Computed values

We ran SevenNet-0 (machine-learned potential) on a ruthenium-for-vanadium substitution (Ru_{V}) in C15 ZrV2 (1-in-16 replacement) and found that its energy of substitution is -2.02 eV. When a gallium-for-silicon substitution (Ga_{Si}) (next to 4 Co) in Co2NiSi6 (No. 164) (1-in-24 replacement) is calculated with GGA-PBE, the D(E) averaged from about 0.4 eV below to about 0.4 eV above EF is 0.281 states/eV per atom. We ran HSE on In3GaSb3N (No. 6) and found that its computed bandgap is 0.00 eV. We ran PET-OMat-S (machine-learned potential) on Zr substituting for Hf (site 5 of 5) in Hf7TiC4N4 (Pmm2) (1 in 14) and found that its energy of substitution is 0.13 eV. We ran MEAM (force field) on a (100)-oriented surface of Fe3CoNi3 (No. 44) (thickness t = 6.2 Å) and found that its surface energy σ is 2.19 J/m². We ran PET-OMat-S (machine-learned potential) on CrTaO4 (No. 65) and found that its frequency of the lowest Γ-point optical mode (negative values denote imaginary frequencies) is 43.50 cm^-1. We ran GGA-PBEsol on a (11-20)-oriented surface of InGaP2 (No. 156) (thickness t = 4.0 Å) and found that its IP is 5.69 eV. When an antimony-for-arsenic substitution (Sb_{As}) (site 1 of 2) in Al5P3As2 (No. 160) (1-in-6 replacement) is calculated with r²SCAN+rVV10 (remark: doubtful: it includes the strain energy of another functional's geometry), the energy of substitution is 1.20 eV. When a (010) film of Ba2GeSi (about 8 Å thick (on the ordered crystal's own axes)) is calculated with r²SCAN, the computed bandgap is 0.00 eV. When a 2D sheet of Bi5SbTe9 is calculated with HSE, the computed bandgap is 1.21 eV. When a chlorine-for-sulfur substitution (Cl_{S}) (next to 3 Cd and 1 Mg) in MgCd2S2Se (No. 8) (at a (11-20) biaxial strain of -2.4% (ordered structure's axes), site fraction 1/8) is calculated with GGA-PBEsol, the computed largest energy gap near the Fermi level is 0.769 eV and the computed ε(lowest unoccupied) − ε(highest occupied) is 0.000 eV. When a neutral lithium interstitial defect (Li_{i}) in WMoSe4 (No. 187) (24-atom supercell) is calculated with HSEsol (remark: doubtful), the total magnetization of the cell is 1 μB. When a (010)-oriented surface of TaW (No. 65) (thickness t = 13.9 Å) is calculated with GGA-PBE, the D(E) averaged from about 0.2 eV below to about 0.2 eV above EF is 0.863 states/eV per atom. We ran GGA-PBEsol on Ga3Al3N4P2 (No. 8) and found that its computed ε(lowest unoccupied) − ε(highest occupied) is 0.000 eV. When a slab cut parallel to the (11-20) plane of NiAl (film thickness ~8 Å, {110}-oriented with respect to the parent cubic axes) is calculated with r²SCAN, the D(E) averaged from about 0.2 eV below to about 0.2 eV above EF is 0.549 states/eV per atom. We ran DFT-LDA on a (100)-oriented surface of Hf2Al3 (No. 43) (thickness t = 4.7 Å) and found that its D(E) averaged from about 0.2 eV below to about 0.2 eV above EF is 0.821 states/eV per atom.